Calculated properties

Co cluster of 4 atoms on β-Si3N4(10-10) carrying 4.5 NH2/nm² and 4.5 NH/nm², minimum-energy surface-parallel geometry / r2SCAN+rVV10 (remark: may include a change of the surface itself; the flat form isn't level) / shortest Co-Co distance within the cluster: 2.22 Å / shortest distance to a surface N atom: 2.04 Å / net Bader charge on the cluster: -0.01 e / net Hirshfeld spin moment on the cluster: 8.1 μB / adhesion energy against the free cluster frozen in this shape (positive if bound): 3.33 eV